corundum-type Mg4Ta2O9 (P-3c1, no. 165)
functional: HSEsol
computed direct gap E_g^dir: 6.01 eV

Li(H2SeO3)(HSeO3) (Pc), on the r2SCAN structure
functional: DD-RSH-CAM with spin-orbit coupling
computed direct gap E_g^dir: 7.97 eV
lab value: optical gap 4.9 eV (single crystal, 298 K, approximate value, optical absorption edge)